DFT results

Calculations on the (110) surface of TiTa [P4/mmm] (8.2 Å film) with DFT (r2SCAN) yield an average nearest-neighbor distance of 2.756 angstrom, a slab thickness between the outermost nuclei of 6.409 angstrom and a closest atom–atom distance of 2.732 angstrom. With DFT (r2SCAN), we obtain for the (100) surface of Sr2FeReO6 [I4/m] (5.5 Å film) an average nearest-neighbor distance of 1.930 angstrom, a slab thickness between the outermost nuclei of 5.443 angstrom and a closest atom–atom distance of 1.723 angstrom. With hybrid DFT (HSE06), we obtain for CsRbAgAuSSe [P1] an average nearest-neighbor distance of 2.727 angstrom, an average bond length from Ag to its 4 closest atoms of 2.653 angstrom and an average bond length from Au to its 4 closest atoms of 2.623 angstrom. With r²SCAN+D3(BJ), we obtain for an isolated sheet of Bi2Sb4S4Te5 [Cm, monoclinic] (2L) an average nearest-neighbor distance of 2.825 angstrom, a z_max − z_min of the atomic positions of 17.41 angstrom and a mean interlayer distance of 10.06 angstrom. With hybrid DFT (HSE06), we obtain for the (11-20) face of Mg2CdZnO4 [P3m1, trigonal] (film thickness 5.0 Å) an average nearest-neighbor distance of 1.933 angstrom, a slab thickness between the outermost nuclei of 3.668 angstrom and a closest atom–atom distance of 1.865 angstrom. With DFT (r2SCAN), we obtain for the (0 0 1) face of WRu2 [I4_1/amd, tetragonal] (film thickness 11.7 Å) an average nearest-neighbor distance of 2.644 angstrom, a slab thickness between the outermost nuclei of 9.783 angstrom and a closest atom–atom distance of 2.584 angstrom. Calculations on the (1 0 0) face of ScIrGa [Pnma, orthorhombic] (film thickness 6.3 Å) with DFT (r2SCAN) yield an average nearest-neighbor distance of 2.549 angstrom, a slab thickness between the outermost nuclei of 5.492 angstrom and a closest atom–atom distance of 2.474 angstrom. With DFT (r2SCAN), we obtain for the (1 0 1) face of CaFe2Si2 [I4/mmm, tetragonal] (film thickness 10.8 Å) an average nearest-neighbor distance of 2.408 angstrom, a slab thickness between the outermost nuclei of 9.968 angstrom and a closest atom–atom distance of 2.219 angstrom. Calculations on the (11-20) face of Sc4InSnC2 [P-6m2, hexagonal] (film thickness 6.6 Å) with DFT (r2SCAN) yield an average nearest-neighbor distance of 2.371 angstrom, a slab thickness between the outermost nuclei of 4.842 angstrom and a closest atom–atom distance of 2.125 angstrom. With DFT (r2SCAN), we obtain for the (11-20) face of PdNi2Si4 [R-3m, rhombohedral] (film thickness 9.1 Å) an average nearest-neighbor distance of 2.298 angstrom, a slab thickness between the outermost nuclei of 7.492 angstrom and a closest atom–atom distance of 2.220 angstrom. Calculations on the (10-10) face of Ca2Mg6Y [P6/mmm, hexagonal] (film thickness 7.9 Å) with DFT (r2SCAN) yield an average nearest-neighbor distance of 3.121 angstrom, a slab thickness between the outermost nuclei of 5.200 angstrom and a closest atom–atom distance of 2.952 angstrom. With r²SCAN+D3(BJ), we obtain for an isolated sheet of AuF2 [Cmce, orthorhombic] (2L) an average nearest-neighbor distance of 2.076 angstrom, a z_max − z_min of the atomic positions of 4.255 angstrom and a mean interlayer distance of 2.968 angstrom. With r²SCAN+rVV10, we obtain for an isolated sheet of Ge4Se3Te [P2_1/m, monoclinic] (thickness 1 layer) an average nearest-neighbor distance of 2.551 angstrom, a z_max − z_min of the atomic positions of 2.782 angstrom and a lattice parameter a of 3.932 angstrom. Calculations on a (100)-cut slab of BaPtGa3 (t ≈ 11 Å, outermost Ga atoms replaced with Ge) with DFT (PBEsol) yield an average nearest-neighbor distance of 2.690 angstrom, a z_max − z_min of the atomic positions of 9.176 angstrom and a distance from a substituted site to the nearest host atom in the film of 2.493 angstrom. With DFT (PBEsol), we obtain for a (101)-cut slab of Ta4PtNi (t ≈ 8 Å, outermost Ni atoms replaced with Cu) an average nearest-neighbor distance of 2.558 angstrom, a z_max − z_min of the atomic positions of 6.216 angstrom and a distance from a substituted site to the nearest host atom in the film of 2.524 angstrom. With DFT (r2SCAN), we obtain for the (1 0 1) face of Ti4Ru5Al [P4/mmm, tetragonal] (film thickness 8.9 Å) an average nearest-neighbor distance of 2.491 angstrom, a slab thickness between the outermost nuclei of 8.194 angstrom and a closest atom–atom distance of 2.400 angstrom. With r²SCAN+D3(BJ), we obtain for an isolated sheet of IrSF [P3m1, trigonal] (4L) an average nearest-neighbor distance of 2.247 angstrom, a z_max − z_min of the atomic positions of 16.50 angstrom and a mean interlayer distance of 4.732 angstrom. With DFT (r2SCAN), we obtain for the (0 0 1) face of rutile-type PdF2 (film thickness 8.7 Å) an average nearest-neighbor distance of 2.000 angstrom, a slab thickness between the outermost nuclei of 6.975 angstrom and a closest atom–atom distance of 1.971 angstrom. Calculations on the (100) surface of NbVB [I4/mmm] (6.6 Å film) with DFT (r2SCAN) yield an average nearest-neighbor distance of 2.289 angstrom, a slab thickness between the outermost nuclei of 5.202 angstrom and a closest atom–atom distance of 2.172 angstrom. With hybrid DFT (HSE06), we obtain for the (100) surface of Tl4InBr5 [I4/m] (5.2 Å film) an average nearest-neighbor distance of 3.146 angstrom, a slab thickness between the outermost nuclei of 4.342 angstrom and a closest atom–atom distance of 3.093 angstrom. With DFT (r2SCAN), we obtain for the (0 0 1) face of Cr2Rh5 [C2/c, monoclinic] (film thickness 16.9 Å) (remark: doubtful) an average nearest-neighbor distance of 2.567 angstrom, a slab thickness between the outermost nuclei of 16.65 angstrom and a closest atom–atom distance of 2.477 angstrom. With hybrid DFT (HSE06), we obtain for the (0 1 0) face of MgCdO2 [Pmmn, orthorhombic] (film thickness 9.0 Å) an average nearest-neighbor distance of 2.166 angstrom, a slab thickness between the outermost nuclei of 6.872 angstrom and a closest atom–atom distance of 2.100 angstrom. With DFT (r2SCAN), we obtain for the (1 0 1) face of MoCuAl4 [P4/mmm, tetragonal] (film thickness 10.1 Å) an average nearest-neighbor distance of 2.478 angstrom, a slab thickness between the outermost nuclei of 8.161 angstrom and a closest atom–atom distance of 2.413 angstrom. Calculations on the (001) surface of HfTaGe [I4/mmm] (14.6 Å film) with DFT (r2SCAN) yield an average nearest-neighbor distance of 2.746 angstrom, a slab thickness between the outermost nuclei of 11.98 angstrom and a closest atom–atom distance of 2.726 angstrom.